Relaxed structures from a DFT study of Hf at the coincidence interface of Mo(110) with Ta-terminated WC-type TaN(0001)

They can include metastable forms and reference structures, such as a clean host or a free molecule. Learned potentials proposed many of the starting structures, and made any amorphous part.

A periodic cell (HfMo89N42Ta56), relaxed in r2SCAN with the first 43 atoms held:
188
Lattice="0 7.7175 0 -13.6428 0 0 -0.8689 -1.413 24.5561" pbc="T T T"
Mo -1.758 2.197 0.004
N -2.921 0.584 20.647
N -0.978 2.755 20.648
N -3.889 3.339 20.65
N -1.952 5.534 20.647
N -7.773 -1.166 20.66
N -10.701 -0.664 20.681
N -13.643 -0.034 20.654
N -5.828 1.098 20.654
N -8.746 1.564 20.668
N -11.68 2.104 20.679
N -6.8 3.826 20.656
N -9.723 4.302 20.677
N -12.662 4.89 20.669
N -4.857 6.083 20.653
Ta -3.247 -0.994 22.13
Ta -6.16 -0.54 22.134
Ta -9.056 -0.163 22.14
Ta -11.999 0.39 22.127
Ta -1.297 1.133 22.113
Ta -4.219 1.757 22.135
Ta -7.124 2.152 22.134
Ta -10.029 2.562 22.143
Ta -12.984 3.204 22.12
Ta -2.275 3.939 22.121
Ta -5.192 4.478 22.135
Ta -8.088 4.849 22.136
Ta -11.01 5.319 22.138
Ta -13.963 6.031 22.116
Mo -5.319 0.777 24.472
Mo -13.533 0.854 24.507
Mo -8.064 0.914 24.455
Mo -10.793 0.975 24.521
Mo -3.522 3.332 24.538
Mo -14.448 3.413 24.513
Mo -6.231 3.389 24.458
Mo -11.696 3.512 24.545
Mo -8.98 3.528 24.464
Mo -4.416 5.9 24.501
Mo -12.614 6.034 24.532
Mo -7.147 6.01 24.453
Mo -1.721 5.962 24.546
Mo -9.89 6.125 24.488
Mo -8.101 1.011 2.143
Mo -5.384 0.982 2.133
Mo -6.293 3.566 2.131
Mo -7.194 6.15 2.131
Mo -4.481 6.119 2.147
Mo -13.561 0.984 2.214
Mo -10.835 1.014 2.181
Mo -2.661 0.964 2.175
Mo -3.573 3.541 2.163
Mo -0.831 3.545 2.197
Mo -11.749 3.581 2.197
Mo -9.008 3.587 2.157
Mo -12.659 6.141 2.209
Mo -1.743 6.112 2.185
Mo -9.919 6.16 2.172
Mo -12.657 2.283 4.399
Mo -9.918 2.286 4.392
Mo -7.198 2.278 4.375
Mo -4.485 2.269 4.379
Mo -1.754 2.275 4.399
Mo -5.391 4.846 4.38
Mo -2.667 4.843 4.39
Mo -13.57 4.855 4.402
Mo -10.831 4.86 4.398
Mo -8.108 4.855 4.392
Mo -11.736 7.428 4.408
Mo -9.007 7.429 4.388
Mo -6.299 7.421 4.378
Mo -3.573 7.411 4.383
Mo -0.844 7.425 4.404
Mo -13.568 0.987 6.616
Mo -10.846 0.978 6.6
Mo -8.103 0.993 6.638
Mo -5.384 0.979 6.622
Mo -2.669 0.992 6.616
Mo -11.746 3.574 6.625
Mo -8.999 3.594 6.602
Mo -6.292 3.565 6.634
Mo -3.576 3.556 6.618
Mo -0.845 3.569 6.609
Mo -12.661 6.135 6.617
Mo -9.923 6.146 6.637
Mo -7.193 6.14 6.637
Mo -4.483 6.131 6.622
Mo -1.755 6.133 6.618
Mo -3.564 -0.316 8.84
Mo -0.847 -0.303 8.809
Mo -12.717 2.303 8.841
Mo -1.738 2.267 8.814
Mo -2.658 4.825 8.83
Mo -13.583 4.867 8.828
Mo -11.749 -0.278 8.86
Mo -8.989 -0.319 8.898
Mo -6.286 -0.314 8.883
Hf -9.925 2.301 8.891
Mo -7.147 2.269 8.891
Mo -4.488 2.251 8.85
Mo -5.383 4.838 8.861
Mo -10.856 4.919 8.871
Mo -8.106 4.866 8.901
Mo -2.673 0.939 11.029
Mo -3.575 3.473 11.028
Mo -5.355 0.882 11.108
Mo -13.58 1.009 11.068
Mo -8.095 1.009 11.143
Mo -10.874 1.104 11.142
Mo -6.265 3.492 11.127
Mo -0.853 3.556 11.095
Mo -11.743 3.67 11.067
Mo -4.467 6.03 11.063
Mo -7.171 6.106 11.14
Mo -1.76 6.107 11.068
Mo -12.665 6.199 11.053
Mo -9.936 6.244 11.129
Mo -9.01 3.653 11.17
Ta -6.165 -0.5 13.463
Ta -9.055 -0.131 13.464
Ta -11.985 0.358 13.462
Ta -1.298 1.091 13.477
Ta -4.221 1.77 13.463
Ta -7.128 2.193 13.467
Ta -10.029 2.586 13.462
Ta -12.977 3.159 13.471
Ta -2.274 3.909 13.479
Ta -5.193 4.506 13.46
Ta -8.091 4.886 13.462
Ta -11.006 5.316 13.455
Ta -13.966 5.983 13.477
Ta -3.25 6.712 13.469
N -10.695 -0.663 14.921
N -13.639 -0.058 14.931
N -2.925 0.58 14.946
N -5.827 1.112 14.945
N -8.744 1.579 14.936
N -11.675 2.094 14.915
N -0.975 2.736 14.942
N -3.892 3.342 14.948
N -6.799 3.842 14.944
N -9.72 4.312 14.929
N -12.656 4.869 14.918
N -1.952 5.522 14.947
N -4.859 6.091 14.946
N -7.771 6.57 14.944
Ta -6.161 -0.566 16.358
Ta -9.082 -0.065 16.356
Ta -12.008 0.477 16.352
Ta -1.291 1.078 16.356
Ta -4.215 1.656 16.358
Ta -7.134 2.174 16.358
Ta -10.058 2.68 16.354
Ta -12.982 3.246 16.353
Ta -2.266 3.85 16.359
Ta -5.188 4.407 16.358
Ta -8.108 4.912 16.357
Ta -11.032 5.433 16.351
Ta -13.957 6.021 16.354
Ta -3.241 6.615 16.358
N -10.707 -0.624 17.799
N -13.632 -0.042 17.795
N -2.914 0.548 17.797
N -5.834 1.085 17.8
N -8.757 1.593 17.801
N -11.681 2.138 17.797
N -0.964 2.731 17.796
N -3.888 3.306 17.799
N -6.808 3.827 17.8
N -9.732 4.34 17.8
N -12.656 4.905 17.796
N -1.939 5.501 17.797
N -4.861 6.057 17.799
N -7.782 6.567 17.801
Ta -3.241 -1.101 19.238
Ta -6.161 -0.572 19.241
Ta -9.084 -0.071 19.245
Ta -12.008 0.482 19.242
Ta -1.291 1.085 19.235
Ta -4.215 1.655 19.24
Ta -7.135 2.167 19.242
Ta -10.059 2.678 19.247
Ta -12.982 3.254 19.24
Ta -2.266 3.854 19.237
Ta -5.188 4.403 19.241
Ta -8.109 4.905 19.243
Ta -11.034 5.434 19.245
Ta -13.958 6.029 19.238

A periodic cell (HfMo89N42Ta56), relaxed in r2SCAN with the first 43 atoms held:
188
Lattice="0 7.7175 0 -13.6428 0 0 -0.8689 -1.413 24.5561" pbc="T T T"
Mo -1.758 2.197 0.004
N -2.921 0.584 20.647
N -0.978 2.755 20.648
N -3.889 3.339 20.65
N -1.952 5.534 20.647
N -7.773 -1.166 20.66
N -10.701 -0.664 20.681
N -13.643 -0.034 20.654
N -5.828 1.098 20.654
N -8.746 1.564 20.668
N -11.68 2.104 20.679
N -6.8 3.826 20.656
N -9.723 4.302 20.677
N -12.662 4.89 20.669
N -4.857 6.083 20.653
Ta -3.247 -0.994 22.13
Ta -6.16 -0.54 22.134
Ta -9.056 -0.163 22.14
Ta -11.999 0.39 22.127
Ta -1.297 1.133 22.113
Ta -4.219 1.757 22.135
Ta -7.124 2.152 22.134
Ta -10.029 2.562 22.143
Ta -12.984 3.204 22.12
Ta -2.275 3.939 22.121
Ta -5.192 4.478 22.135
Ta -8.088 4.849 22.136
Ta -11.01 5.319 22.138
Ta -13.963 6.031 22.116
Mo -5.319 0.777 24.472
Mo -13.533 0.854 24.507
Mo -8.064 0.914 24.455
Mo -10.793 0.975 24.521
Mo -3.522 3.332 24.538
Mo -14.448 3.413 24.513
Mo -6.231 3.389 24.458
Mo -11.696 3.512 24.545
Mo -8.98 3.528 24.464
Mo -4.416 5.9 24.501
Mo -12.614 6.034 24.532
Mo -7.147 6.01 24.453
Mo -1.721 5.962 24.546
Mo -9.89 6.125 24.488
Mo -8.102 1.009 2.14
Mo -5.384 0.98 2.138
Mo -6.289 3.564 2.131
Mo -7.195 6.148 2.133
Mo -4.479 6.118 2.149
Mo -13.56 0.982 2.212
Mo -10.832 1.013 2.179
Mo -2.655 0.964 2.172
Mo -3.57 3.538 2.163
Mo -0.823 3.543 2.197
Mo -11.745 3.578 2.197
Mo -9.005 3.585 2.158
Mo -12.654 6.14 2.212
Mo -1.741 6.11 2.186
Mo -9.919 6.16 2.165
Mo -12.643 2.274 4.402
Mo -9.916 2.285 4.401
Mo -7.199 2.282 4.386
Mo -4.475 2.263 4.375
Mo -1.747 2.267 4.398
Mo -13.562 4.846 4.404
Mo -5.388 4.845 4.371
Mo -2.654 4.833 4.387
Mo -10.821 4.854 4.402
Mo -8.109 4.861 4.381
Mo -11.733 7.423 4.402
Mo -9.009 7.433 4.392
Mo -6.3 7.426 4.375
Mo -3.57 7.406 4.389
Mo -0.833 7.417 4.405
Mo -13.552 0.989 6.622
Mo -10.825 0.993 6.64
Mo -8.114 0.985 6.641
Mo -5.385 0.977 6.624
Mo -2.648 0.988 6.608
Mo -6.308 3.531 6.595
Mo -11.733 3.568 6.634
Mo -9.015 3.56 6.642
Mo -3.563 3.551 6.611
Mo -0.82 3.552 6.61
Mo -12.639 6.131 6.627
Mo -9.923 6.145 6.637
Mo -7.205 6.132 6.636
Mo -4.463 6.145 6.584
Mo -1.74 6.135 6.612
Mo -3.556 -0.323 8.842
Mo -0.823 -0.292 8.809
Mo -4.45 2.199 8.85
Mo -12.65 2.296 8.844
Mo -1.726 2.254 8.819
Mo -2.593 4.82 8.829
Mo -13.572 4.856 8.822
Mo -11.74 -0.282 8.86
Mo -9.016 -0.285 8.899
Mo -6.313 -0.282 8.888
Mo -9.919 2.28 8.883
Mo -7.195 2.254 8.898
Hf -5.381 4.817 8.869
Mo -10.814 4.865 8.872
Mo -8.156 4.851 8.898
Mo -2.651 0.924 11.038
Mo -3.567 3.456 11.039
Mo -12.643 6.18 11.041
Mo -5.355 0.869 11.111
Mo -13.563 0.994 11.071
Mo -8.108 0.991 11.142
Mo -10.838 1.095 11.092
Mo -0.826 3.54 11.093
Mo -9.017 3.613 11.138
Mo -11.736 3.656 11.054
Mo -4.432 6.022 11.117
Mo -7.183 6.092 11.143
Mo -1.74 6.1 11.065
Mo -9.937 6.231 11.127
Mo -6.277 3.452 11.16
Ta -6.176 -0.503 13.467
Ta -9.065 -0.133 13.46
Ta -11.996 0.371 13.461
Ta -1.3 1.107 13.481
Ta -4.23 1.77 13.465
Ta -7.136 2.188 13.464
Ta -10.034 2.581 13.454
Ta -12.986 3.171 13.473
Ta -2.283 3.925 13.475
Ta -5.205 4.509 13.465
Ta -8.102 4.886 13.466
Ta -11.01 5.317 13.454
Ta -13.967 5.997 13.475
Ta -3.256 6.726 13.472
N -10.703 -0.661 14.918
N -13.641 -0.049 14.933
N -5.832 1.114 14.946
N -8.752 1.579 14.937
N -11.681 2.097 14.914
N -0.98 2.745 14.944
N -3.896 3.345 14.949
N -6.806 3.843 14.945
N -9.726 4.312 14.928
N -12.661 4.875 14.918
N -1.956 5.529 14.947
N -4.864 6.094 14.947
N -7.777 6.569 14.943
N -2.928 0.586 14.951
Ta -6.165 -0.564 16.359
Ta -9.087 -0.064 16.355
Ta -12.011 0.48 16.351
Ta -1.294 1.083 16.357
Ta -4.219 1.66 16.358
Ta -7.139 2.175 16.358
Ta -10.062 2.681 16.352
Ta -12.985 3.251 16.353
Ta -2.27 3.855 16.358
Ta -5.193 4.41 16.359
Ta -8.113 4.913 16.357
Ta -11.037 5.435 16.351
Ta -13.961 6.026 16.354
Ta -3.244 6.62 16.359
N -10.71 -0.622 17.798
N -13.634 -0.039 17.796
N -2.916 0.551 17.798
N -5.837 1.087 17.801
N -8.76 1.594 17.801
N -11.684 2.14 17.797
N -0.966 2.734 17.797
N -3.89 3.308 17.799
N -6.811 3.828 17.801
N -9.735 4.341 17.8
N -12.659 4.908 17.796
N -1.941 5.504 17.797
N -4.864 6.059 17.8
N -7.785 6.568 17.801
Ta -3.242 -1.1 19.239
Ta -6.163 -0.571 19.242
Ta -9.086 -0.07 19.245
Ta -12.009 0.483 19.242
Ta -1.292 1.086 19.235
Ta -4.216 1.656 19.24
Ta -7.137 2.167 19.242
Ta -10.06 2.678 19.246
Ta -12.984 3.255 19.24
Ta -2.268 3.855 19.237
Ta -5.19 4.404 19.241
Ta -8.111 4.906 19.244
Ta -11.035 5.435 19.245
Ta -13.959 6.03 19.238

A periodic cell (HfMo89N42Ta56), relaxed in r2SCAN with the first 43 atoms held:
188
Lattice="0 7.7175 0 -13.6428 0 0 -0.8689 -1.413 24.5561" pbc="T T T"
Mo -1.758 2.197 0.004
N -2.921 0.584 20.647
N -0.978 2.755 20.648
N -3.889 3.339 20.65
N -1.952 5.534 20.647
N -7.773 -1.166 20.66
N -10.701 -0.664 20.681
N -13.643 -0.034 20.654
N -5.828 1.098 20.654
N -8.746 1.564 20.668
N -11.68 2.104 20.679
N -6.8 3.826 20.656
N -9.723 4.302 20.677
N -12.662 4.89 20.669
N -4.857 6.083 20.653
Ta -3.247 -0.994 22.13
Ta -6.16 -0.54 22.134
Ta -9.056 -0.163 22.14
Ta -11.999 0.39 22.127
Ta -1.297 1.133 22.113
Ta -4.219 1.757 22.135
Ta -7.124 2.152 22.134
Ta -10.029 2.562 22.143
Ta -12.984 3.204 22.12
Ta -2.275 3.939 22.121
Ta -5.192 4.478 22.135
Ta -8.088 4.849 22.136
Ta -11.01 5.319 22.138
Ta -13.963 6.031 22.116
Mo -5.319 0.777 24.472
Mo -13.533 0.854 24.507
Mo -8.064 0.914 24.455
Mo -10.793 0.975 24.521
Mo -3.522 3.332 24.538
Mo -14.448 3.413 24.513
Mo -6.231 3.389 24.458
Mo -11.696 3.512 24.545
Mo -8.98 3.528 24.464
Mo -4.416 5.9 24.501
Mo -12.614 6.034 24.532
Mo -7.147 6.01 24.453
Mo -1.721 5.962 24.546
Mo -9.89 6.125 24.488
Mo -8.102 1.017 2.142
Mo -5.388 0.989 2.132
Mo -6.291 3.572 2.129
Mo -4.481 6.126 2.147
Mo -7.198 6.155 2.131
Mo -13.563 0.993 2.211
Mo -10.835 1.021 2.18
Mo -2.659 0.972 2.175
Mo -3.573 3.547 2.162
Mo -11.748 3.587 2.197
Mo -9.009 3.594 2.156
Mo -0.827 3.552 2.199
Mo -12.657 6.149 2.213
Mo -1.741 6.117 2.183
Mo -9.919 6.168 2.165
Mo -12.65 2.292 4.403
Mo -9.917 2.299 4.395
Mo -7.206 2.295 4.377
Mo -4.485 2.282 4.378
Mo -1.754 2.287 4.4
Mo -13.569 4.864 4.404
Mo -10.827 4.868 4.403
Mo -8.109 4.871 4.382
Mo -5.397 4.861 4.372
Mo -2.667 4.855 4.391
Mo -11.734 7.438 4.399
Mo -9.013 7.445 4.389
Mo -6.301 7.438 4.375
Mo -3.578 7.425 4.378
Mo -0.841 7.436 4.407
Mo -13.556 1.006 6.612
Mo -10.831 1.018 6.634
Mo -8.11 1.01 6.636
Mo -5.396 1.005 6.623
Mo -2.668 1.013 6.615
Mo -11.734 3.584 6.624
Mo -9.016 3.588 6.639
Mo -6.302 3.579 6.629
Mo -3.586 3.587 6.605
Mo -0.836 3.583 6.607
Mo -12.651 6.155 6.625
Mo -9.922 6.161 6.64
Mo -7.208 6.156 6.634
Mo -4.489 6.152 6.613
Mo -1.761 6.159 6.608
Mo -3.582 -0.296 8.825
Mo -0.842 -0.265 8.801
Mo -12.654 2.329 8.835
Mo -4.493 2.275 8.836
Mo -1.763 2.276 8.776
Mo -13.558 4.916 8.787
Mo -5.403 4.86 8.844
Mo -2.663 4.858 8.812
Mo -9.013 -0.256 8.888
Mo -6.303 -0.289 8.868
Mo -11.732 -0.246 8.853
Mo -9.912 2.311 8.869
Mo -7.207 2.296 8.884
Mo -10.82 4.903 8.861
Mo -8.109 4.874 8.89
Mo -2.685 0.987 11.034
Mo -3.642 3.527 11.025
Mo -12.64 6.243 11.04
Mo -5.386 0.911 11.083
Mo -13.541 0.973 11.056
Mo -8.098 1.022 11.13
Mo -10.834 1.128 11.092
Mo -6.279 3.508 11.113
Mo -9.026 3.642 11.13
Hf -0.832 3.603 11.08
Mo -11.688 3.683 11.056
Mo -7.192 6.118 11.124
Mo -4.489 6.068 11.052
Mo -1.792 6.232 11.073
Mo -9.921 6.26 11.119
Ta -10.994 5.315 13.45
Ta -6.163 -0.499 13.461
Ta -9.051 -0.128 13.46
Ta -11.976 0.355 13.461
Ta -1.289 1.085 13.476
Ta -4.223 1.746 13.464
Ta -7.13 2.196 13.462
Ta -10.014 2.576 13.458
Ta -12.955 3.127 13.491
Ta -2.307 3.873 13.5
Ta -5.204 4.506 13.464
Ta -8.091 4.89 13.46
Ta -13.951 5.959 13.465
Ta -3.245 6.692 13.474
N -10.69 -0.67 14.919
N -13.633 -0.073 14.92
N -2.925 0.567 14.947
N -5.829 1.106 14.945
N -8.74 1.575 14.94
N -11.662 2.085 14.921
N -6.799 3.838 14.944
N -9.716 4.308 14.926
N -12.651 4.859 14.916
N -1.948 5.512 14.941
N -4.861 6.084 14.946
N -7.769 6.566 14.941
N -0.972 2.714 14.955
N -3.898 3.331 14.952
Ta -11.029 5.427 16.349
Ta -6.16 -0.571 16.358
Ta -9.08 -0.07 16.356
Ta -12.003 0.469 16.351
Ta -1.288 1.068 16.357
Ta -4.214 1.648 16.359
Ta -7.133 2.17 16.358
Ta -10.054 2.675 16.354
Ta -12.979 3.239 16.356
Ta -2.263 3.84 16.362
Ta -5.188 4.401 16.36
Ta -8.107 4.909 16.356
Ta -13.955 6.011 16.35
Ta -3.239 6.607 16.358
N -10.705 -0.628 17.798
N -13.629 -0.048 17.793
N -2.913 0.542 17.797
N -5.833 1.081 17.801
N -8.755 1.589 17.802
N -11.679 2.133 17.798
N -0.962 2.725 17.798
N -3.887 3.301 17.8
N -6.807 3.824 17.801
N -9.731 4.337 17.8
N -12.654 4.9 17.795
N -1.937 5.496 17.796
N -4.86 6.053 17.799
N -7.781 6.564 17.801
Ta -3.24 -1.103 19.238
Ta -6.161 -0.574 19.241
Ta -9.083 -0.073 19.245
Ta -12.007 0.479 19.242
Ta -1.29 1.081 19.236
Ta -4.214 1.652 19.24
Ta -7.134 2.165 19.243
Ta -10.058 2.676 19.247
Ta -12.981 3.251 19.241
Ta -2.266 3.851 19.237
Ta -5.188 4.401 19.241
Ta -8.109 4.903 19.243
Ta -11.033 5.432 19.245
Ta -13.957 6.026 19.237

A periodic cell (HfMo89N42Ta56), relaxed in r2SCAN with the first 43 atoms held:
188
Lattice="0 7.7175 0 -13.6428 0 0 -0.8689 -1.413 24.5561" pbc="T T T"
Mo -1.758 2.197 0.004
N -2.921 0.584 20.647
N -0.978 2.755 20.648
N -3.889 3.339 20.65
N -1.952 5.534 20.647
N -7.773 -1.166 20.66
N -10.701 -0.664 20.681
N -13.643 -0.034 20.654
N -5.828 1.098 20.654
N -8.746 1.564 20.668
N -11.68 2.104 20.679
N -6.8 3.826 20.656
N -9.723 4.302 20.677
N -12.662 4.89 20.669
N -4.857 6.083 20.653
Ta -3.247 -0.994 22.13
Ta -6.16 -0.54 22.134
Ta -9.056 -0.163 22.14
Ta -11.999 0.39 22.127
Ta -1.297 1.133 22.113
Ta -4.219 1.757 22.135
Ta -7.124 2.152 22.134
Ta -10.029 2.562 22.143
Ta -12.984 3.204 22.12
Ta -2.275 3.939 22.121
Ta -5.192 4.478 22.135
Ta -8.088 4.849 22.136
Ta -11.01 5.319 22.138
Ta -13.963 6.031 22.116
Mo -5.319 0.777 24.472
Mo -13.533 0.854 24.507
Mo -8.064 0.914 24.455
Mo -10.793 0.975 24.521
Mo -3.522 3.332 24.538
Mo -14.448 3.413 24.513
Mo -6.231 3.389 24.458
Mo -11.696 3.512 24.545
Mo -8.98 3.528 24.464
Mo -4.416 5.9 24.501
Mo -12.614 6.034 24.532
Mo -7.147 6.01 24.453
Mo -1.721 5.962 24.546
Mo -9.89 6.125 24.488
Mo -8.099 1.01 2.139
Mo -5.385 0.98 2.133
Mo -6.289 3.564 2.128
Mo -7.195 6.148 2.134
Mo -4.478 6.118 2.149
Mo -13.56 0.983 2.21
Mo -10.833 1.014 2.18
Mo -2.658 0.965 2.176
Mo -3.573 3.54 2.162
Mo -0.826 3.545 2.2
Mo -11.747 3.581 2.195
Mo -9.007 3.586 2.156
Mo -12.656 6.141 2.213
Mo -1.741 6.11 2.184
Mo -9.918 6.161 2.165
Mo -12.648 2.277 4.407
Mo -9.913 2.286 4.39
Mo -7.199 2.281 4.377
Mo -4.481 2.27 4.377
Mo -1.754 2.272 4.395
Mo -13.565 4.85 4.404
Mo -5.39 4.846 4.376
Mo -2.66 4.839 4.394
Mo -10.821 4.853 4.4
Mo -8.101 4.857 4.38
Mo -11.734 7.423 4.402
Mo -9.01 7.43 4.393
Mo -6.295 7.424 4.375
Mo -3.574 7.411 4.381
Mo -0.84 7.422 4.403
Mo -13.567 0.993 6.611
Mo -10.825 0.993 6.636
Mo -8.101 0.989 6.635
Mo -5.388 0.981 6.625
Mo -2.664 0.989 6.613
Mo -11.728 3.562 6.619
Mo -9.01 3.565 6.636
Mo -6.29 3.553 6.629
Mo -3.574 3.558 6.615
Mo -0.83 3.564 6.621
Mo -12.644 6.137 6.613
Mo -9.909 6.136 6.628
Mo -7.197 6.132 6.634
Mo -4.481 6.127 6.619
Mo -1.756 6.139 6.61
Mo -3.567 -0.321 8.833
Mo -0.833 -0.3 8.812
Mo -11.721 -0.244 8.805
Mo -4.479 2.245 8.846
Mo -12.657 2.293 8.829
Mo -1.752 2.258 8.804
Mo -13.58 4.839 8.786
Mo -2.655 4.822 8.823
Mo -8.997 -0.281 8.876
Mo -6.291 -0.317 8.872
Mo -9.894 2.291 8.864
Mo -7.192 2.269 8.884
Mo -8.088 4.841 8.875
Mo -5.388 4.827 8.858
Mo -10.819 4.869 8.861
Mo -2.675 0.936 11.034
Mo -3.583 3.463 11.025
Mo -11.698 3.58 11.037
Mo -5.367 0.879 11.095
Mo -8.084 1.005 11.129
Mo -13.583 1.064 11.063
Mo -10.825 1.098 11.072
Mo -6.265 3.486 11.118
Mo -0.841 3.548 11.073
Mo -9.001 3.612 11.122
Mo -4.47 6.023 11.06
Mo -7.188 6.098 11.127
Mo -1.814 6.111 11.079
Hf -12.625 6.164 11.077
Mo -9.864 6.206 11.096
Ta -6.171 -0.501 13.459
Ta -9.061 -0.124 13.453
Ta -11.991 0.401 13.463
Ta -1.299 1.104 13.477
Ta -4.228 1.774 13.461
Ta -7.13 2.194 13.462
Ta -10.027 2.585 13.454
Ta -12.996 3.217 13.469
Ta -2.289 3.911 13.476
Ta -5.202 4.508 13.459
Ta -8.09 4.883 13.461
Ta -11.002 5.317 13.461
Ta -14.022 5.998 13.514
Ta -3.272 6.725 13.473
N -10.706 -0.655 14.912
N -13.646 -0.04 14.936
N -2.931 0.586 14.947
N -5.834 1.114 14.943
N -8.748 1.581 14.932
N -11.685 2.107 14.908
N -0.983 2.745 14.94
N -3.899 3.345 14.949
N -6.803 3.843 14.943
N -9.722 4.318 14.925
N -12.663 4.88 14.935
N -4.867 6.093 14.946
N -7.777 6.57 14.936
N -1.963 5.529 14.955
Ta -6.167 -0.563 16.356
Ta -9.088 -0.062 16.351
Ta -12.012 0.485 16.35
Ta -1.296 1.085 16.357
Ta -4.22 1.66 16.358
Ta -7.139 2.176 16.356
Ta -10.062 2.685 16.35
Ta -12.987 3.254 16.354
Ta -2.272 3.854 16.361
Ta -5.193 4.41 16.358
Ta -8.113 4.915 16.355
Ta -11.037 5.44 16.352
Ta -13.961 6.027 16.363
Ta -3.248 6.62 16.361
N -10.71 -0.619 17.797
N -13.634 -0.036 17.797
N -2.918 0.552 17.798
N -5.838 1.087 17.799
N -8.761 1.595 17.798
N -11.684 2.142 17.796
N -0.967 2.735 17.797
N -3.892 3.308 17.799
N -6.811 3.829 17.799
N -9.735 4.343 17.798
N -12.659 4.91 17.798
N -1.943 5.504 17.8
N -4.866 6.059 17.8
N -7.786 6.57 17.799
Ta -3.243 -1.099 19.239
Ta -6.163 -0.571 19.241
Ta -9.086 -0.069 19.244
Ta -12.009 0.484 19.242
Ta -1.293 1.087 19.236
Ta -4.217 1.656 19.24
Ta -7.137 2.168 19.242
Ta -10.06 2.679 19.245
Ta -12.984 3.256 19.241
Ta -2.269 3.856 19.238
Ta -5.19 4.404 19.241
Ta -8.111 4.906 19.243
Ta -11.035 5.436 19.245
Ta -13.96 6.031 19.24
